Simulation summary

[DFT-r2SCAN] intermetallic BaNiCu in P-6m2, hexagonal: bulk resistivity at room temperature = 14.1 uOhm cm
[DFT-PBEsol] Ga5P2As2Sb in Imm2, orthorhombic: hole effective mass (harmonic mean over directions) = 0.102 m₀, G_VRH = 42.98 GPa, Young's modulus E in the Hill approximation = 107.3 GPa, Hill-averaged Poisson ratio = 0.248, Vickers hardness HV from an empirical formula = 6.490 GPa
[DFT-PBEsol] sodium rhodium telluride NaRhTe2 in R3m, rhombohedral: volume = 25.2 Å³/atom
[DFT-PBEsol] lithium iridium sulfide LiIrS2 in R-3m, rhombohedral: frequency of the lowest Γ-point optical mode (negative values denote imaginary frequencies) = 98.79 cm^-1
[DFT-r2SCAN] LuAu5 in F-43m: B0 = 137 GPa
[r2SCAN-L] CoSi (cobalt monosilicide) in Pnma, orthorhombic: volume = 11.5 Å³/atom
[r2SCAN+D4] chalcopyrite LGSe: ω_max(Γ) of the simulation cell = 350.6 cm^-1
[DFT-PBEsol] BeZn4S4Te in R3m, rhombohedral (remark: without LO-TO splitting): maximum zone-center phonon frequency (no LO-TO splitting) = 586 cm^-1
[r2SCAN0] barium magnesium arsenide Ba3Mg2As4 in C2/m, monoclinic, external pressure of 6 GPa: calculated bandgap energy = 0.35 eV
[DFT-PBEsol] MgTiIrGa in F-43m: electron band mass = 0.89 m₀
[DFT-HSE06] manganese aluminum telluride MnAl2Te4 in I-42m, tetragonal, under +3.38% shear between [001] and [110]: ω_max(Γ) of the simulation cell = 372.4 cm^-1, maximum spin magnetic moment on a single atom = 4.609 μ_B, strain energy per atom = 1.995 meV per atom, shear stress = 0.589 GPa
[DFT-HSE06] magnesium mercury beryllium sulfide MgHgBeS3 in Imm2, orthorhombic, under biaxial strain of -1.5% in the (001) plane: unit-cell edge length a = 3.739 angstrom, unit-cell parameter b = 3.761 angstrom, unit-cell edge length c = 17.29 angstrom, theoretical density = 4.510 g cm⁻³, mean nearest-neighbor separation = 2.308 angstrom, minimum first-shell distance around Hg = 2.525 angstrom
[BLYP] YNi2Al3 in P6/mmm, on the lattice of YPd2Al3: average DOS within approximately ±0.2 eV of the Fermi level = 0.586 states/eV per atom, maximum spin magnetic moment on a single atom = 0.000 μ_B
[TASK] Li4IClBr2 in I-4, tetragonal: electron band mass = 0.55 m₀
[rVV10] TiTeHI in R3m: electron band mass = 0.89 m₀
[DFT-PBEsol] LaNi4Zn in Cmmm, on the lattice of LaPd4Zn: average DOS within approximately ±0.2 eV of the Fermi level = 0.849 states/eV per atom
[DFT-PBEsol] AlB2-type zirconium diboride, under +4.5% shear between [0001] and [1-100]: calculated bandgap energy = 0.00 eV
[r2SCAN+SOC] In2Al2N3As in Pm, monoclinic, under biaxial strain of -2% in the (001) plane: volume = 14.9 Å³/atom
[DFT-PBEsol] In3BAsSb3 in Pm: G_VRH = 19.98 GPa, Young's modulus E in the Hill approximation = 52.98 GPa, Hill-averaged Poisson ratio = 0.326, Vickers hardness HV from an empirical formula = 3.016 GPa, speed of sound (longitudinal, polycrystalline) = 3.648 km/s, polycrystalline transverse sound velocity = 1.853 km/s
[AM05] ordered InP0.875As0.125 in F-43m, cubic: hole effective mass (harmonic mean over directions) = 0.092 m₀
[DFT-PBEsol] Ga2AlP2Sb in I-4m2, tetragonal: B0 = 72 GPa
[TPSSh] InAl2NAs2 in I-4m2, +3% biaxial strain in the (001) plane, other dimensions held: calculated direct gap Eg,dir = 0.288 eV
[r2SCAN+rVV10] Be4TeS3 in Pm (remark: without LO-TO splitting): maximum zone-center phonon frequency (no LO-TO splitting) = 643 cm^-1
[DFT-HSE06] intermetallic Rh2Zr3Cd in Fmmm, orthorhombic: average DOS within approximately ±0.2 eV of the Fermi level = 0.681 states/eV per atom, G_VRH = 37.39 GPa, Young's modulus E in the Hill approximation = 101.8 GPa, Hill-averaged Poisson ratio = 0.362, speed of sound (longitudinal, polycrystalline) = 4.736 km/s, polycrystalline transverse sound velocity = 2.203 km/s